{"formula": "RbAgZnS₂", "sg": "C2/c", "xc": "PBEsol+D3(BJ)", "volume [Å³/atom]": 22.4}